amorphous SiO2 film surface with an areal OH density of 4.1/nm², reaction [C5H8O2]H* + RuO4 → [C5H8O2]ORuO2(OH)* at a full inhibitor layer of pivalic acid (bound by tBuCOOH + OH* → C5H9O2* + H2O; 2.8 per nm²), less one molecule per cell,, at a gas pressure of 10 Pa, in a 1.45 nm² simulation cell
functional: transition-state theory on optB88-vdW//r²SCAN+rVV10
remark: not checked against measurements; one patch of a glass that a learned potential made; the slab has a lower form; with estimated vibrations
Arrhenius activation energy of the reaction from the adsorbed state (250 °C): 1.30 eV
log10 of the rate constant of the reaction from the adsorbed state in s⁻¹ (250 °C): -0.4
log10 of the reverse rate constant in s⁻¹ (250 °C): -5.0
log10 of the reaction probability per collision (250 °C): -10.5

intermediate of the gas-phase ligand exchange RhCp(CO)2 + AlH3 → RhH(CO)2 + AlH2Cp, singlet, both breaking and forming bonds present, off the reaction path
functional: ωB97X-D3(BJ)
Al-C distance (bond that the reaction forms): 2.11 Å
Al-C Mayer bond order (bond that the reaction forms): 0.84

amorphous InGaZnO4 of low density (4.75 g/cm³), In atom (bonded to 5 O; 3.66 Å from the defect) at an O vacancy holding one H (charge -1; as H on metal; the missing O was bonded to 2 In and 1 Ga; nearest metals Ga at 1.7 Å, In at 2.6 Å, Ga at 3.2 Å, Zn at 3.3 Å and In at 3.5 Å)
functional: DFT-r2SCAN
remark: such values missed their lab check, which had only other elements; a learned potential made the glass; it may ionize in a larger cell; metals trap two of the electrons, and in HSE06 such forms are almost never as stable as charge +1
quadrupole coupling C_Q of ¹¹⁵In: -241 MHz
field-gradient asymmetry η: 0.86

bare NiAl(110) surface, I atom (bonded to Ti, and to Ni of the surface; one of 2 alike) of intact adsorbed TiI4, surface concentration Γ = 1.08 nm⁻²
functional: r²SCAN+rVV10
remark: at best metastable, as a reacted form is lower
bond length I-Ti: 2.81 Å
bond length I-Ni (to the surface): 2.74 Å
height above the adsorbate-free surface's top heavy atom: 2.5 Å

amorphous Al2O3 film surface with an areal OH density of 7.2/nm², reaction O-H* + SiMe3Cl → O-SiMe3* + HCl (SiMe3Cl = chlorotrimethylsilane), 1.11 nm² surface unit cell
functional: HSE06-D3(BJ)//r²SCAN+rVV10
remark: r2SCAN+rVV10 missed its lab check on barriers; a lower path may exist; one patch of a glass that a learned potential made; other bonds change too; the slab has a lower form
activation barrier (from the adsorbed state): 0.45 eV
transition-state energy (relative to the separated reactants): -0.40 eV
largest barrier from a minimum on the path itself: 0.71 eV

EtCp–SiH2 bond scission in adsorbed cyclo[C(CH2CH3)(SiH2)CHCHCHCH] on Ni/Si-terminated NiSi(111) (both fragments adsorbed)
functional: RPBE//rev-vdW-DF2
remark: a lower path, on which other bonds change too, may exist
activation barrier from the adsorbed reactant: 0.73 eV

neutral I atom interacting with a neutral Hg atom in vacuum, lowest electronic state found, head-on collision, vs. center-of-mass energy
functional: scalar-relativistic CCSD(T)
remark: not checked against measurements
distance of closest approach (at 1 eV): 2.248 Å
distance of closest approach (at 3 eV): 2.086 Å
distance of closest approach (at 10 eV): 1.845 Å
distance of closest approach (at 30 eV): 1.588 Å
distance of closest approach (at 100 eV): 1.298 Å
distance of closest approach (at 300 eV): 1.045 Å

molecule of H4P2O7 in an aqueous environment, singlet, closed by a hydrogen bond from an acidic OH to another of its oxygens, protonated at phosphoryl O ×4; ligand, in any protonation state: pyrophosphate
functional: B3LYP-D4/C-PCM with 12 explicit outer waters
remark: a species often fell apart among outer waters
mean number of hydrogen bonds donated to the outer waters: 4
mean number of hydrogen bonds accepted from the outer waters: 6

a shorted capacitor of polar (Pca21) HfO2 (111) between V-ended VN(111) electrodes, 6 cation planes thick, rock-salt VN strained to fit the film, abrupt single-domain model, polarization counted from cubic fluorite, planes counted from the interface that the polarization points away from
functional: r²SCAN+rVV10
remark: not checked against measurements; the electrode is strained by up to 7.3%; an electrode reconstructed
out-of-plane polar cation-anion offset in cation plane 1: 0.21 Å
out-of-plane polar cation-anion offset in cation plane 2: 0.18 Å
out-of-plane polar cation-anion offset in cation plane 3: 0.17 Å
out-of-plane polar cation-anion offset in cation plane 4: 0.17 Å
out-of-plane polar cation-anion offset in cation plane 5: 0.17 Å
out-of-plane polar cation-anion offset in cation plane 6: 0.13 Å

one Pd atom on a suspended graphene membrane with two adjacent carbon atoms missing, at the relaxed adatom position
functional: r²SCAN+rVV10
remark: this method missed its lab check
distance from the sheet's mid-plane: 0.66 Å

2H-AlN, nearest-neighbor B_Al–V_Al pair, charge -2, spin 1/2, about C1 symmetry, nucleus: B with 4 N at 1.59 to 1.68 Å, part of the defect, 1.59 Å from the atom with the most spin
functional: r²SCAN on HSE06 geometries
remark: in a test radical the isotropic part was over 25% off the all-electron value
isotropic ¹¹B hyperfine coupling a: -26.4 MHz
axial ¹¹B hyperfine coupling b (A∥ = a + 2b): 2.51 MHz

adsorbate-free InP(001) in the 2×4 mixed-dimer structure, reaction H2S(g) → SH* + H* (dissociative adsorption; SH goes to the In atom and H to the P atom) at the two atoms of one dimer (bare In and bare P), surface cell area 2.77 nm²
functional: r²SCAN+rVV10
length of the new S-In bond in the product: 2.44 Å
length of the new H-P bond in the product: 1.42 Å

monoclinic Ga2O3, nearest-neighbor Ge_Ga–V_Ga pair, charge 0, spin 1, on the Ga site with 4 O at a mean 1.84 Å and the Ga site with 4 O at a mean 1.84 Å, about C2h symmetry, nucleus: Ga with 4 O at 1.83 to 1.86 Å, 4.28 Å from the atom with the most spin, mean of 2 alike
functional: DFT-HSE06
quadrupole coupling eQVzz/h of ⁶⁹Ga: 15.4 MHz
field-gradient asymmetry η: 0.75
net spin on the atom (in its Voronoi cell): 0.000 electrons

initially unpassivated, dimerized silicon (100) in the buckled p(2×2) structure, after adsorbing 3.4 hydrogen atoms per nm², removal of one surface atom as SiH2(g), surface unit cell of 1.18 nm²
functional: r²SCAN+rVV10
remark: not checked against measurements; an upper bound
removal energy (at the easiest site found, with any ligands taken from the surface): 6.58 eV

In-Zn-O in the amorphous phase (In:Zn at. ratio 5:1), In atom (bonded to 6 O; 3.26 Å from the defect) at interstitial H (charge +1; as a hydroxyl; nearest metals In at 2.4 Å, Zn at 2.5 Å, In at 2.6 Å, Zn at 2.9 Å and In at 3.2 Å)
functional: DFT-r2SCAN
remark: such values missed their lab check, which had only other elements; a learned potential made the glass
quadrupole coupling C_Q of ¹¹⁵In: -182 MHz
field-gradient asymmetry η: 0.17

Mo (110), bare, MoO2Cl2 adsorbed on a full inhibitor layer of 1-hexyne (bound by BuCCH → C6H9* + ½ H2; 5.9 per nm²), less one molecule per cell,, at a gas pressure of 10 Pa, in a 1.54 nm² simulation cell
functional: transition-state theory on rev-vdW-DF2//r²SCAN+rVV10
remark: not checked against measurements; it binds more strongly between the inhibitors; with estimated vibrations
log10 of the equilibrium fractional coverage by the intact molecule, ignoring reactions (400 °C): -9.6

amorphous In-Ga-Zn-O (In:Ga:Zn = 4:1:1), In atom (bonded to 5 O at 2.08 to 2.28 Å), quenched structure 2, no defects
functional: HSE06 on r²SCAN geometries
remark: such values missed their lab check, which had only other elements; a learned potential made the glass; the sign means little, as η is near 1
quadrupole coupling C_Q of ¹¹⁵In: -169 MHz

reaction Si(OH)3-SiH3 + HF (Si-Si cleavage, aqueous, Si cluster model), extra explicit waters: 4, etchant: 1 M, mechanism: associative
functional: ωB97M-V/C-PCM//B3LYP-D4
remark: this method missed its lab check
Gibbs energy of the reactant complex relative to the separated reactants (25 °C): 19.0 kJ/mol
Gibbs energy of the first transition state relative to the separated reactants (Si-F forms, 25 °C): 65.3 kJ/mol
Gibbs energy of the first intermediate relative to the separated reactants (adduct, 25 °C): 40.0 kJ/mol
Gibbs energy of the second transition state relative to the separated reactants (Si-Si breaks, 25 °C): 73.4 kJ/mol
Gibbs energy of the second intermediate relative to the separated reactants (with the bond broken and a new group on the center, 25 °C): 66.1 kJ/mol
Gibbs energy of the third transition state relative to the separated reactants (H transfer, 25 °C): 70.2 kJ/mol

bare RuAl(110) surface, surface Ru atom (bonded to 6 Al and 4 Ru, and to F of the adsorbate; level with the adsorbate-free surface's top heavy atom; one of 2 alike) beside reacted SF6 (split into F3S (on Ru), 2 × F (on Al and Ru) and F (on Al)), surface concentration Γ = 1.00 nm⁻²
functional: RPBE ΔSCF on r²SCAN+rVV10 geometries
remark: its lab check passed, but had no case like this; its calibration, in a metal, may not carry over; other products may be lower
core-level Ru 3d5/2 binding energy (from the Fermi level, calibrated to one measured line): 278.60 eV

O interstitial segregant at the (112)[1-10] symmetrical tilt grain boundary in CuAl2 (θ phase), solute coverage of one atom per 0.83 nm²
functional: DFT-r2SCAN
remark: not checked against measurements
segregation energy from an interstitial site in bulk CuAl2 (negative if bound) (most stable site): -0.20 eV

P-adatom-covered hexagonal MoSi2(10-11) (Si-terminated), 1.07 nm² surface supercell
functional: rev-vdW-DF2
remark: not checked against measurements; the surface itself rearranges
mean formation energy per adsorbate (7.5 per nm², against PH3(g) and H2(g)): -0.84 eV
mean formation energy per adsorbate (9.4 per nm², against PH3(g) and H2(g)): -0.72 eV
mean formation energy per adsorbate (11.2 per nm², against PH3(g) and H2(g)): -0.63 eV
mean formation energy per adsorbate (13.1 per nm², against PH3(g) and H2(g)): -0.54 eV
mean formation energy per adsorbate (15.0 per nm², against PH3(g) and H2(g)): -0.42 eV

the gas-phase ion-pair formation e⁻ + Fe(allyl) → Fe⁺ + allyl⁻ + e⁻
functional: CCSD(T)//ωB97X-D3(BJ)
remark: not checked against measurements; a ground state's spin is unsure
thermochemical threshold energy at 0 K: 8.73 eV

decomposition of adsorbed cyclo[CH(SiH3)CHCHCHCH] to adsorbed cyclo[CH(SiH2)CHCHCHCH] and adsorbed H on Si-terminated RhSi(011) (MnP structure type, cell axes b < a < c)
functional: optB88-vdW//rev-vdW-DF2
remark: not checked against measurements; a pose with a barely broken bond is lower
reaction energy (each species adsorbed separately): -1.06 eV

initially bare Si0.5Ge0.5(100), with buckled dimers (p(2×2)), after adsorbing 4.9 Br per nm², reaction HBr(g) → Br(surface) + 1/2 H2(g), surface unit cell of 1.23 nm²
functional: rev-vdW-DF2//r²SCAN+rVV10
remark: r2SCAN+rVV10 missed its lab check on metals; one random arrangement of the alloy
mean reaction energy (from zero up to this coverage): -1.52 eV

α-AlF3(01-12) at its sixfold site, ligand transfer F* + Zn(CH3)2 → CH3* + ZnF(CH3), which hands CH3 to a top Al atom (originally bonded to 6 F), 1.92 nm² cell
functional: r²SCAN+rVV10
remark: the saddle may be that of another motion
C-Al distance at the transition state (a bond that the reaction forms): 2.31 Å
Zn-F distance at the transition state (a bond that the reaction forms): 1.85 Å
Zn-C distance at the transition state (a bond that the reaction breaks): 3.70 Å
F-Al distance at the transition state (a bond that the reaction breaks): 1.82 Å
lower bound on the transition state's imaginary frequency: 132 cm-1

indium-doped wurtzite GaN (16.7% of cation sites), (0001)-oriented film at +2% biaxial strain, single Ga40In8N48 special quasirandom structure
functional: r²SCAN+rVV10
volume per cation site: 24.55 Å³
c/a ratio: 1.576
mean internal parameter u: 0.3826
mean in-plane stress (positive if tensile): 7.6 GPa

gaseous Ga(NCO)2, name: bis(isocyanato)gallium
functional: ωB97X-D3(BJ)
Ga-N distance (center to ligand): 1.847 Å
N-Ga-N angle: 113 degrees

bixbyite In2O3 (space group Ia-3), Al on In's site, on the In site with 6 O neighbours at a mean 2.19 Å, net spin 1 μB at charge +1 and 0 μB at charge 0, in a metastable form at charge 0
functional: DD-r²SCAN
remark: such values missed their lab check
effective phonon energy (charge +1, along the +1/0 configuration coordinate): 31 meV
relaxation energy (charge 0, from the geometry of charge +1): 1.52 eV
Huang Rhys factor (charge 0, from the geometry of charge +1): 37
effective phonon energy (charge 0, along the +1/0 configuration coordinate): 38 meV
emission width at 0 K (electron capture at charge +1): 0.58 eV

4H-SiC (space group P6_3mc), nearest-neighbor C_Si–O_C pair, most stable geometry for each charge state
functional: DFT-HSE06
remark: not checked against measurements
transition level above valence band (+2/+1): 1.32 eV
pressure coefficient of the transition level's height above the valence band (+2/+1): 4 meV/GPa
pressure coefficient of the transition level's depth below the conduction band (+2/+1): -2 meV/GPa

lutetium-doped wurtzite GaN (25% of cation sites), cell and ions relaxed to zero stress, single Ga36Lu12N48 SQS cell
functional: r²SCAN+rVV10
effective coordination number of Ga: 4.0
mean bond length of Ga: 1.962 Å
effective coordination number of Lu: 4.0
mean bond length of Lu: 2.166 Å
effective coordination number of N: 3.8
mean bond length of N: 1.993 Å

adsorbed CH3F on Al/Rh-terminated RhAl(110)
functional: optB88-vdW//rev-vdW-DF2
remark: the same calculation in rev-vdW-DF2 missed its lab check on binding energies
harmonic free energy of adsorption at 10 Pa (200 °C): 0.72 eV
harmonic free energy of adsorption at 10 Pa (300 °C): 0.92 eV
harmonic free energy of adsorption at 10 Pa (400 °C): 1.11 eV

reaction HCl* → Cl* + H* on Sc/Si-terminated ScSi(010) (axes c < a < b)
functional: RPBE//rev-vdW-DF2
remark: probably too high; no saddle, as the path falls straight to the products; a reactant or product has no intact minimum
energy of the proposed path's top relative to the gas-phase reactant: -0.21 eV